Task: estimate the PET-OMat-S (machine-learned potential) result for a neutral vacant C site (site 1 of 2) in orthorhombic Ti₃VC₃ (space group Cmcm) (supercell size: 28 atoms, reference: pure elements).
Answer: defect formation enthalpy ΔHf 2.20 eV

Task: estimate the GGA-PBEsol result for neutral interstitial Pd in trigonal Y₃PdIn₅ (space group P31m) (supercell size: 27 atoms, reference: pure elements).
Answer: defect formation enthalpy ΔHf 0.57 eV

Q: What does vdW-DF2 give for neutral interstitial Pd in orthorhombic Rb₂PdF₂Cl₂ (space group Cmmm) (supercell size: 28 atoms, reference: pure elements) (remark: doubtful: it includes the strain energy of another functional's geometry)?
A: The defect formation enthalpy ΔHf is 0.79 eV.

Task: estimate the r²SCAN result for a neutral vacant Ga site (4-fold site) in hexagonal SrRh₄Ga₆ (space group P-6m2) (supercell size: 33 atoms, reference: pure elements).
Answer: defect formation enthalpy ΔHf 1.80 eV

Q: What does r²SCAN give for a neutral vacant Ba site in monoclinic Cs₂BaThS₄ (space group P2/m) (supercell size: 32 atoms, reference: pure elements)?
A: The defect formation enthalpy ΔHf is 8.00 eV.

Q: What does HSE06 give for a neutral vacant Pd site (site 4 of 5) in tetragonal MgPd₁₄In (space group P4/mmm) (supercell size: 32 atoms, reference: pure elements) (remark: doubtful: it includes the strain energy of another functional's geometry)?
A: The defect formation enthalpy ΔHf is 1.08 eV.

Task: estimate the PET-OMAD-S (machine-learned potential) result for a neutral vacant B site (8-fold site) in orthorhombic Ti₃AlB₄ (space group Pmmm) (supercell size: 32 atoms, reference: pure elements).
Answer: defect formation enthalpy ΔHf 2.81 eV

Task: estimate the HSE06 result for a neutral vacant Sb site (site 1 of 2) in triclinic In₂AsSb (space group P1) (supercell size: 32 atoms, reference: pure elements) (remark: doubtful: it includes the strain energy of another functional's geometry).
Answer: defect formation enthalpy ΔHf 2.70 eV

Q: What does GGA-PBEsol give for a neutral B interstitial in TiMo2Al2 (space group P4/mbm) (30-atom cell, from the pure elements)?
A: The defect formation enthalpy ΔHf is 0.01 eV.

Task: estimate the PET-OMat-S (machine-learned potential) result for a neutral vacant Al site (next to 8 Al and 4 Cu) in tetragonal IrCuAl₆ (space group P4/mmm) (supercell size: 32 atoms, reference: pure elements).
Answer: defect formation enthalpy ΔHf 0.52 eV

Q: What does r²SCAN give for a neutral Au vacancy in AuCu2In (space group I-4m2) (36-atom cell, from the pure elements)?
A: The defect formation enthalpy ΔHf is 1.02 eV.

Task: estimate the HSE06 result for neutral interstitial La in trigonal La₆IrTe₂ (space group P31m) (supercell size: 27 atoms, reference: pure elements) (remark: doubtful: it includes the strain energy of another functional's geometry).
Answer: defect formation enthalpy ΔHf 2.59 eV

Task: estimate the vdW-DF3-opt2 result for neutral Li in an interstitial position in trigonal Cd₂Hg₃ZnSe₆ (space group P3m1) (supercell size: 36 atoms, reference: pure elements) (remark: doubtful: it includes the strain energy of another functional's geometry).
Answer: defect formation enthalpy ΔHf -0.88 eV

Task: estimate the GGA-PBEsol result for a neutral Co vacancy (next to 4 Al and 4 Hf) in HfCo3Al2 (space group P-3m1) (36-atom cell, from the pure elements).
Answer: defect formation enthalpy ΔHf 0.67 eV

Task: estimate the PET-MAD-S 1.6 (machine-learned potential) result for a neutral Sr vacancy in Sr2Pd3AuGa4 (space group P-4m2) (30-atom cell, from the pure elements).
Answer: defect formation enthalpy ΔHf 3.56 eV

Task: estimate the LDA result for a neutral In-on-Al antisite (site 2 of 3) in monoclinic In₃GaAl₃P₇ (space group Cm) (supercell size: 42 atoms, reference: pure elements) (remark: doubtful: it includes the strain energy of another functional's geometry).
Answer: defect formation enthalpy ΔHf 0.62 eV

Q: What does GGA-PBEsol give for a neutral Te vacancy (4-fold site) in AuAgTe4 (space group P2/c) (24-atom cell, from the pure elements)?
A: The defect formation enthalpy ΔHf is 1.21 eV.

Q: What does MACE-MPA-0 (machine-learned potential) give for a neutral Ru-on-Al antisite (4-fold site) in rhombohedral RuPtAl₄ (space group R-3m) (supercell size: 24 atoms, reference: pure elements)?
A: The defect formation enthalpy ΔHf is 2.08 eV.

Q: What does GGA-PBEsol give for a neutral Br-on-Nb antisite in tetragonal Fr₂NbSeBr₅ (space group I4mm) (supercell size: 36 atoms, reference: pure elements)?
A: The defect formation enthalpy ΔHf is 6.41 eV.

Q: What does GGA-PBEsol give for a neutral vacant P site (site 1 of 4) in monoclinic Al₆NP₄As (space group Pm) (supercell size: 24 atoms, reference: pure elements)?
A: The defect formation enthalpy ΔHf is 3.01 eV.

Q: What does LDA give for neutral interstitial Pt in trigonal SrPt₂O₆ (space group P-31m) (supercell size: 27 atoms, reference: pure elements) (remark: doubtful: it includes the strain energy of another functional's geometry)?
A: The defect formation enthalpy ΔHf is -1.70 eV.

Q: What does TM give for a neutral H interstitial in Zn2PBr (space group I-42d) (32-atom cell, from the pure elements) (remark: doubtful: it includes the strain energy of another functional's geometry)?
A: The defect formation enthalpy ΔHf is 1.54 eV.

Task: estimate the SevenNet-0 (machine-learned potential) result for a neutral Mo-on-Cr antisite in Mo2CrMn3 (space group R-3m) (24-atom cell, from the pure elements).
Answer: defect formation enthalpy ΔHf 0.55 eV

Task: estimate the r2SCAN+D3(BJ) result for a neutral S-on-Se antisite (site 2 of 3) in hexagonal TaW₃S₂Se₆ (space group P-6m2) (supercell size: 48 atoms, reference: pure elements).
Answer: defect formation enthalpy ΔHf -0.52 eV

Q: What does rMS-RPBEl give for a neutral Pd vacancy (10-fold site) in ScPdSn (space group P-62c) (36-atom cell, from the pure elements) (remark: doubtful: it includes the strain energy of another functional's geometry)?
A: The defect formation enthalpy ΔHf is 2.36 eV.

Task: estimate the HSE06 result for neutral interstitial O in orthorhombic LaCuO₃ (space group Imma) (supercell size: 40 atoms, reference: pure elements) (remark: doubtful: it includes the strain energy of another functional's geometry).
Answer: defect formation enthalpy ΔHf 5.45 eV

Q: What does LAK give for a neutral vacant Se site in trigonal TaPtSe₂Te₂ (space group P-3m1) (supercell size: 24 atoms, reference: pure elements) (remark: doubtful: it includes the strain energy of another functional's geometry)?
A: The defect formation enthalpy ΔHf is 1.35 eV.

Q: What does r2SCAN+rVV10 give for a neutral Ni-on-Ga antisite (4-fold site) in tetragonal SrPtNiGa₂ (space group P4/nmm) (supercell size: 30 atoms, reference: pure elements)?
A: The defect formation enthalpy ΔHf is 1.42 eV.

Q: What does GGA-PBEsol give for a neutral vacant P site (next to 2 B) in orthorhombic Ga₃BNP₃ (space group Amm2) (supercell size: 32 atoms, reference: pure elements)?
A: The defect formation enthalpy ΔHf is 3.62 eV.

Task: estimate the vdW-DF2 result for a neutral Ga-on-Al antisite (next to 2 Al and 10 Ga) in triclinic Ga₇Al₃ (space group P-1) (in the gallium-rich limit, using a cell of 30 atoms) (remark: doubtful: it includes the strain energy of another functional's geometry).
Answer: defect formation enthalpy ΔHf 0.97 eV

Task: estimate the LDA result for a neutral As-on-In antisite (next to 2 As and 2 Sb) in In5AsSb4 (space group Cm) (30-atom cell, from the pure elements) (remark: doubtful: it includes the strain energy of another functional's geometry).
Answer: defect formation enthalpy ΔHf 1.42 eV

Task: estimate the MACE-MPA-0 (machine-learned potential) result for a neutral Sb-on-Te antisite in Sb3Te2 (space group R-3m) (65-atom cell, Te-rich) (remark: doubtful: it relaxed to a cell whose proportions differ from the given one's by over 8%).
Answer: defect formation enthalpy ΔHf 0.71 eV